Q: What does DFT-PBEsol give for Ba3HfTi2O9 [Amm2]?
A: The formation energy from the elements is -3.34 eV atom⁻¹.